DFT results

Compound	Space group	Case	Method	Remark	E$_{vac}$ − E$_{F}$ [eV]
monoclinic Ag$_{2}$BrCl$_{3}$	Pm, No. 6	atomically thin sheet, 3L	r2SCAN+D4	doubtful	7.0
IrCo3Ni2	P3m1	(11-20) surface, 7.7 Å film	r2SCAN	-	4.5
Pd3Au3Ga2	P-62m	(10-10) surface, 12.2 Å film	HSE06	-	4.7
tetragonal Ca$_{2}$MgAu(110)	P4/mmm, No. 123	10.2 Å slab	SG4	-	2.8
Pb8Te	I4/mmm	(001) surface, 7.5 Å film	r2SCAN	-	3.8
Y3NiAl3Ge2	P-62m	(10-10) surface, 17.9 Å film	GAM	-	3.1
hexagonal ZrTiAs$_{2}$(11$\bar{2}$0)	P6$_{3}$mc, No. 186	3.7 Å slab	PBEsol	-	4.5
tetragonal Hf$_{2}$In$_{5}$(100)	P4/mbm, No. 127	15.3 Å slab	PBEsol	-	3.9
monoclinic Co$_{5}$Pd$_{2}$(100)	C2/m, No. 12	8.4 Å slab	r2SCAN	-	4.6
rhombohedral Ti$_{2}$Pt$_{3}$Cu$_{3}$(10$\bar{1}$0)	R32, No. 155	8.1 Å slab	PBEsol	-	4.6
Ti2SnN	R3m	(11-20) surface, 9.2 Å film	LDA	-	3.8
tetragonal VGe$_{2}$(100)	I4/mmm, No. 139	9.7 Å slab	HSEsol	-	4.9
monoclinic CaIn$_{3}$Bi$_{2}$(110)	C2/c, No. 15	11.2 Å slab	PBEsol	-	4.1
tetragonal HfAgGe$_{2}$(101)	P4/nmm, No. 129	7.1 Å slab	r2SCAN	doubtful	4.8
W$_{2}$Mo$_{3}$Se$_{10}$	-	Ta$_{\mathrm{Mo}}$ (site 3 of 3) in a sheet, 16.7% Ta doping	PBEsol	-	5.4
tetragonal Ru$_{2}$CoNiAl$_{4}$(100)	I4/mmm, No. 139	6.2 Å slab	HSE06	-	4.7
monoclinic BaCaZn(010)	C2/m, No. 12	6.7 Å slab	LDA	-	1.3
Pt$_{4}$In	-	(100) surface slab, around 9 Å thick, {310} surface in the parent cubic setting, substitutional Pd on the outermost Pt sites	HSE06	-	4.8
tetragonal InAu$_{2}$Sb(110)	P4/mmm, No. 123	5.6 Å slab	MS-B86bl	-	4.2
hexagonal Li$_{2}$ZnSi(0001)	P6$_{3}$/mmc, No. 194	12.2 Å slab	HSE06	-	2.3
CuAl2Se4	I-42m	(101) surface, 14.3 Å film	r2SCAN	-	6.0
trigonal Y$_{3}$Sb$_{2}$Te(11$\bar{2}$0)	P$\bar{3}$m1, No. 164	8.6 Å slab	r2SCAN	-	3.5
Ba6Pd2Zn	P-31m	(11-20) surface, 11.8 Å film	PBEsol	-	2.3
rhombohedral CoCu(10$\bar{1}$1)	R$\bar{3}$m, No. 166	8.5 Å slab	PBEsol	-	4.9